Calculated properties

formula; symmetry; system; method; remark; result
β-Si₃N₄(10-10), initially bare, with 2 N replaced by 3 O at 0.8 per nm²; -; recoil ejection of SiO from the surface, Si at z_top − 1.21 Å (z_top = highest atom), SiO kicked as one unit along the outward normal with its shared ligands, bonded to the surface via 3 Si-N and 1 O-Si, A = 1.32 nm², T = 0 K, 14.74 eV recoil, single trajectory; r²SCAN molecular dynamics; -; "magnetization integrated over the atomic spheres of the SiO at 6.9 fs 0.00 Bohr magnetons; magnetization integrated over the atomic spheres of the SiO at 15.03 fs 0.00 Bohr magnetons; magnetization integrated over the atomic spheres of the SiO at 25.76 fs 0.29 Bohr magnetons; magnetization integrated over the atomic spheres of the SiO at 41.68 fs 0.38 Bohr magnetons; magnetization integrated over the atomic spheres of the SiO at 62.26 fs 0.10 Bohr magnetons; magnetization integrated over the atomic spheres of the SiO at 84.2 fs 0.00 Bohr magnetons"
hydroxylated α-Al2O3(0001), with 5.1 terminal OH and 5.1 bridging OH per nm²; -; "O atom (bonded to H and C; accepting an H bond from O, donating an H bond to O) of intact adsorbed acetic acid, coverage 0.73 per nm²"; r²SCAN ΔSCF on r²SCAN+rVV10 geometries; "not checked against measurements; a bond of the surface opens"; "ΔBE(O 1s) vs. O bonded to H and C in AcOH(g) -0.15 eV; initial-state contribution to the O 1s XPS shift relative to O bonded to H and C in the isolated AcOH molecule 1.38 eV; ΔEFS(O 1s) relative to O bonded to H and C in gas-phase AcOH -1.53 eV"
N/m-ZrO₂(001), hydroxylated, 7.5 bridging OH nm⁻²; -; 0.93/nm² coverage; RPBE-D3//r²SCAN+rVV10; "not checked against measurements; a bond of the surface opens"; "adsorption energy, defined as E(adsorbate/surface) − E(surface) − E(free adsorbate) -1.77 eV; energy of adsorption from half an isolated N₂ molecule 3.28 eV"
amorphous In2O3; -; "In atom (with a share of the trapped electrons; neighbours O at 2.07, 2.12, 2.17 and 2.50 Å; nearest metal In at 2.89 Å; 1.9 Å from the defect) at an O vacancy with one H 3.3 Å away (charge -1; as H on metal; the missing O was bonded to 3 In; the metals nearest to the vacant site are In at 1.4 Å, In at 1.9 Å, In at 2.3 Å, In at 3.1 Å and In at 3.8 Å)"; HSE06 on r²SCAN geometries; "such values missed their lab check, which had only other elements; a learned potential made the glass; metals trap two of the electrons, and in HSE06 such forms are almost never as stable as charge +1; the sign means little, as η is near 1"; "C_Q(¹¹⁵In) -168 MHz; quadrupolar asymmetry parameter ηQ 0.94"
thermal ALD of Rh on Rh(111) from Rh(C2H4)2(acac), then SiH4; -; doses: 10 Pa for 2 s then 100 Pa for 10 s, with 5 s purges, acac: acetylacetonate; a mean-field microkinetic model on optB88-vdW//rev-vdW-DF2 (worse than guessing on published processes); "this model missed its lab check; the model has no sink for the precursor's carbon, so any that stays limits growth; saturation is unsure, as dense layers rebuild the surface; no growth of Rh, with solid Si favoured; that may be false, as this functional puts deposition too far uphill"; net Rh deposition per ALD cycle at 400 °C 0.016 atoms/nm²
RhSi; Pnma; Zr on Rh's site; PBEsol on r²SCAN geometries; "not checked against measurements; may not be converged with the cell's size"; Zr impurity formation energy, referenced to bulk Zr and bulk Rh 1.73 eV
uncovered (111) face of iridium; -; band of the antisymmetric C-H stretch of CH3 bonded to C (4 modes per cell) at the reacting site after the step ZnEt* → Zn* + Et* (earlier: ZnEt2 dissociates at its bond to Et), computational cell 1.0 nm² in area; r²SCAN+rVV10; "noisy force constants; the product may have lower forms"; Cartesian force constant of the bonded pair projected onto the bond axis 28.2 eV/Å²
hydroxylated monoclinic HfO2(-111), with 2.3 terminal OH and 2.3 bridging OH per nm²; -; "C atom (in C6H16HfN2; bonded to 3 H and N; C-N 1.45 Å) of the adsorbed product of the step O-H* + O-Hf(NEtMe)3* → (O)2Hf(NEtMe)2* + HNEtMe (earlier: Hf(NEtMe)4 binds at O-H and loses NEtMe as HNEtMe), coverage 0.76 per nm²"; PBEsol ΔSCF on r²SCAN+rVV10 geometries; "not checked against measurements; the product may have lower forms"; core-level C 1s binding-energy shift relative to C bonded to 3 H and N in gaseous Hf(NEtMe)4, a mean over 4 such atoms -0.20 eV
the aqueous half-reaction [WOCl2(OH)(H2O)2] + H⁺ + e⁻ ⇌ [WCl2(OH)2(H2O)2]; -; -; LC-ωPBE-D3(BJ)/SMD//B3LYP-D4 with no outer waters; "the same calculation in ωB97M-V/SMD missed its lab check; the method's mean absolute error on like measurements is 0.44 V"; E°_red (vs. SHE) -0.39 V
a-InGaO (In:Ga = 1:1); -; "In atom (neighbours O at 2.04, 2.10, 2.10, 2.21, 2.30 and 2.32 Å; nearest metal Ga at 2.85 Å; 3.93 Å from the defect) at an O vacancy (charge +2; the missing O was bonded to 1 In and 2 Ga; nearest metals Ga at 1.7 Å, Ga at 1.8 Å, In at 2.1 Å, Ga at 2.9 Å and Ga at 3.2 Å)"; r2SCAN; "such values missed their lab check, which had only other elements; a learned potential made the glass; includes a lasting rearrangement of the glass"; "C_Q(¹¹⁵In) 240 MHz; quadrupolar asymmetry parameter ηQ 0.55"
WO₂Cl₂* dissociation to WOCl₂* + O* over Si-precovered, Si-terminated tetragonal WSi₂(112) (14.5 adatoms/nm²); -; slab area 1.24 × 10⁻¹⁴ cm² per cell; rev-vdW-DF2; "the saddle has no imaginary mode on a rigid slab; the search may have missed a lower arrangement of the layer; the saddle is mainly another motion than the bond's breaking"; "d(W–O) at the transition state for the bond being cleaved 2.18 Å; Bader charge on the adsorbate in the transition state (net) -1.59 e; zero-point vibrational energy correction to the forward reaction barrier -0.02 eV"
wurtzite aluminum nitride; -; Al-site vacancy next to Hf incorporated on the Al sublattice, charge -1, spin 1/2, about C1 symmetry, nucleus: Al with 4 N at 1.87 to 1.89 Å, 1.89 Å from the atom with the most spin; DD-PBE0 on HSE06 geometries; the sign means little, as η is near 1; ²⁷Al quadrupolar coupling constant -4.37 MHz